First-principles data

Within BLYP, GaNbO4 [I-4] is found to have a me* of 1.81 m0.
Within DFT (LDA), ordered PbZr0.5Ti0.5O3 [Pm] is found to have a me* of 0.60 m0.
Within DFT (LDA), HgCd5Te6 [P31m] (remark: doubtful: the gap is so narrow that the bands may be inverted) is found to have a me* of 0.02 m0.
LiAgIn2Se3Te [P1] was studied in vdW-DF-cx, where its me* equals 0.11 m0.
LaAcK2Se4 [P2/m] was studied in DFT (PBEsol) (remark: doubtful), where its me* equals 0.60 m0.
LiNa2O3 [Cm] was studied in r²SCAN+D3(BJ), where its me* equals 0.70 m0.
PdSrTe [I41md] was studied in DFT (r2SCAN) (remark: doubtful: the gap is so narrow that the bands may be inverted), where its me* equals 0.81 m0.
Within DFT (PBEsol), La5NaS8 [I-4] is found to have a me* of 0.66 m0.
Within DFT (r2SCAN), Cs3Rb3Au2Br4 [C2/m] is found to have a me* of 0.70 m0.
LiYRhAs [F-43m] was studied in DFT (r2SCAN), where its me* equals 0.65 m0.
BaO3 [Aea2] was studied in DFT (PBEsol) (remark: doubtful: two programs disagree under PBEsol), where its me* equals 1.29 m0.
Sn4PN7 [R3] was studied in HLE17 (remark: doubtful), where its me* equals 0.56 m0.
Within DFT (PBEsol), Mg2SrS3 [P-3m1] is found to have a me* of 0.45 m0.
Within DFT (LDA), KAg2PSe4 [I-42m] (remark: doubtful: the gap is so narrow that the bands may be inverted) is found to have a me* of 0.14 m0.
Ge2O3 [R-3] was studied in DFT (LDA), where its me* equals 1.28 m0.
Within vdW-DF-cx, Pb5SrSe6 [C2/m] is found to have a me* of 0.19 m0.
Within hybrid DFT (HSE06), Al2GaP2N [Imm2] is found to have a me* of 0.26 m0.
Within DFT (r2SCAN), CsAgOsO4 [I-4] is found to have a me* of 1.01 m0.
Within DFT (PBEsol), La4Ba3O9 [R3] is found to have a me* of 0.57 m0.
RhSrRbF6 [P312] was studied in r²SCAN-L (remark: doubtful), where its me* equals 4.91 m0.
Zn3MnSe4 [P-43m] was studied in DFT (PBEsol), where its me* equals 0.13 m0.
TiZrHfS6 [P312] was studied in HSE06+D3(BJ), where its me* equals 0.59 m0.
HgZnSi2P4 [I-4] was studied in r²SCAN+D3(BJ) (remark: doubtful), where its me* equals 0.31 m0.
Within DFT (PBEsol), InCuBr4 [I-4] is found to have a me* of 0.34 m0.